compound, system, theory, remark, 0 K thermochemical threshold energy [eV]
the gas-phase dissociative electron attachment e⁻ + PdCl2 → PdCl⁻ + Cl, -, ωB97M-V//ωB97X-D3(BJ), not checked against measurements, 0.16
gas-phase dissociative ionization e⁻ + HfCl3(dmp) → HfCl2(dmp)⁺ + Cl + 2 e⁻, dmp: 3-dimethylaminopropyl, ωB97M-V//ωB97X-D3(BJ), not checked against measurements, 10.58
gas-phase dissociative ionization e⁻ + TiCp(NMe2) → Ti(NMe2)⁺ + Cp + 2 e⁻, -, PBE0-D3(BJ)//ωB97X-D3(BJ), not checked against measurements, 10.15
gas-phase ion-pair formation e⁻ + Ta(NtBu)F → Ta(NtBu)⁺ + F⁻ + e⁻, -, r²SCAN-D4//ωB97X-D3(BJ), not checked against measurements; a ground state's spin is unsure, 9.75
the gas-phase dissociative electron attachment e⁻ + SnMe(OH) → SnMe⁻ + OH, -, CCSD(T)//ωB97X-D3(BJ), not checked against measurements, 3.05
gas-phase dissociative ionization e⁻ + GaH2Me → GaHMe + H⁺ + 2 e⁻, -, CCSD(T)//ωB97X-D3(BJ), not checked against measurements, 17.05
gas-phase EI fragmentation pathway HCO + e⁻ → CH + O⁺ + 2e⁻, -, ωB97M-V//ωB97X-D3(BJ), "not checked against measurements; unsure, as CCSD(T) disagrees", 22.07
gas-phase dissociative electron attachment e⁻ + Zn(allyl)2 → Zn(allyl)⁻ + allyl, -, ωB97M-V//ωB97X-D3(BJ), not checked against measurements, 1.17
dissociative attachment process e + WH2Cl → H⁻ + WHCl in the gas phase, -, r²SCAN-D4//ωB97X-D3(BJ), not checked against measurements, 2.27
GaCl2⁺ + GeH3 + 2e⁻ channel in electron ionization of gas-phase Ga(GeH3)Cl2, -, CCSD(T)//ωB97X-D3(BJ), not checked against measurements, 11.00
gas-phase dissociative ionization e⁻ + ZrF2(NMe2)2 → ZrF(NMe2)2⁺ + F + 2 e⁻, -, r²SCAN-D4//ωB97X-D3(BJ), not checked against measurements, 12.49
"dissociative electron ionisation of isolated AlCl(OSiH3) (products: AlCl, rearranged SiH3O⁺, 2 e⁻)", -, CCSD(T)//ωB97X-D3(BJ), not checked against measurements, 9.89